Compound	Symmetry	System	Method	Remark	Result
BaPt₂Ga₂	P2₁/c	structure optimized with r2SCAN, axes chosen so that a > c > b	HSE06 + Boltzmann transport with a constant mean free path	the same calculation in r2SCAN missed its lab check; a component's sign depends on the scattering that is assumed; so anisotropic that a polycrystal's value can lie far from the mean	ordinary weak-field Hall coefficient at 295 K (negative if electron-like) (averaged over directions) 9.16 ×10⁻¹⁰ m³/C
Cu₄Al	P2₁3	relaxed using the r2SCAN functional	PBEsol + Boltzmann transport with a constant relaxation time	the same calculation in r2SCAN missed its lab check on Hall coefficients for a constant mean free path; the mean Hall coefficient's sign depends on the scattering that is assumed	ordinary weak-field Hall coefficient at 295 K (negative if electron-like) -1.59 ×10⁻¹⁰ m³/C
Os₃Sn₇	Im-3m	relaxed using the r2SCAN functional	LAK + Boltzmann transport with a constant relaxation time	the same calculation in r2SCAN missed its lab check on Hall coefficients for a constant mean free path	ordinary weak-field Hall coefficient at 295 K (negative if electron-like) 10.3 ×10⁻¹⁰ m³/C
BaCd	Pm-3m	-	PBEsol + Boltzmann transport with electron-phonon scattering	the same calculation in r2SCAN missed its lab check on Hall coefficients for a constant mean free path	ordinary weak-field Hall coefficient at 295 K (negative if electron-like) 1.14 ×10⁻¹⁰ m³/C; phonon-limited Hall mobility at 295 K 5.1 cm²/(V s)
MoSi2-type Zr₂Pd	-	relaxed using the r2SCAN functional	PBEsol + Boltzmann transport with a constant relaxation time	the same calculation in r2SCAN missed its lab check on Hall coefficients for a constant mean free path	ordinary weak-field Hall coefficient at 295 K (negative if electron-like) (field along a) 1.67 ×10⁻¹⁰ m³/C; ordinary weak-field Hall coefficient at 295 K (negative if electron-like) (field along c) -2.22 ×10⁻¹⁰ m³/C; ordinary weak-field Hall coefficient at 295 K (negative if electron-like) (averaged over directions) 0.371 ×10⁻¹⁰ m³/C
CsK₂	P6₃/mmc	relaxed using the r2SCAN functional	r2SCAN + Boltzmann transport with a constant relaxation time	this method missed its lab check on Hall coefficients for a constant mean free path	ordinary weak-field Hall coefficient at 295 K (negative if electron-like) (field along a) -9.92 ×10⁻¹⁰ m³/C; ordinary weak-field Hall coefficient at 295 K (negative if electron-like) (field along c) -5.10 ×10⁻¹⁰ m³/C; ordinary weak-field Hall coefficient at 295 K (negative if electron-like) (averaged over directions) -8.32 ×10⁻¹⁰ m³/C
KZrS₂	R-3m	relaxed using the r2SCAN functional	LAK + Boltzmann transport with a constant mean free path	the same calculation in r2SCAN missed its lab check; the lattice has imaginary phonons at 295 K in one or more functionals; so anisotropic that a polycrystal's value can lie far from the mean	ordinary weak-field Hall coefficient at 295 K (negative if electron-like) (field along a) -3.31 ×10⁻¹⁰ m³/C; ordinary weak-field Hall coefficient at 295 K (negative if electron-like) (field along c) -4.33 ×10⁻¹⁰ m³/C; ordinary weak-field Hall coefficient at 295 K (negative if electron-like) (averaged over directions) -3.65 ×10⁻¹⁰ m³/C
BaRh3Pb6	Cmcm	r2SCAN structure, axes c < a < b	r2SCAN+SOC + Boltzmann transport with a constant mean free path	the same calculation in r2SCAN missed its lab check; the mean Hall coefficient's sign depends on the scattering that is assumed; so anisotropic that a polycrystal's value can lie far from the mean	ordinary weak-field Hall coefficient at 295 K (negative if electron-like) (field along a) 2.45 ×10⁻¹⁰ m³/C; ordinary weak-field Hall coefficient at 295 K (negative if electron-like) (field along b) 0.809 ×10⁻¹⁰ m³/C; ordinary weak-field Hall coefficient at 295 K (negative if electron-like) (field along c) 12.3 ×10⁻¹⁰ m³/C; ordinary weak-field Hall coefficient at 295 K (negative if electron-like) (averaged over directions) 5.20 ×10⁻¹⁰ m³/C